HSE run on monoclinic ZrO2 [P21/c], Nb on Zr's site next to interstitial O, charge 0, spin 1/2, about C1 symmetry, nucleus: Zr with 8 O at 2.07 to 2.36 Å, 2.12 Å from the atom with the most spin (remark: this charge is never the stable one; the isotropic part lacks core polarization) finished: axial ⁹¹Zr hyperfine coupling b (A∥ = a + 2b) = 0.39 MHz
HSE run on HfZrO4 [Pc], Al on Hf's site next to N on O's site, polar orthorhombic phase, Hf and Zr in alternate (001) planes, charge +3, spin 1/2, on the O site with 2 Hf and 1 Zr at a mean 2.11 Å, about C1 symmetry, nucleus: Zr with 7 O at 2.09 to 2.28 Å, 3.19 Å from the atom with the most spin (remark: the isotropic part lacks core polarization) finished: axial ⁹¹Zr hyperfine coupling b (A∥ = a + 2b) = -1.57 MHz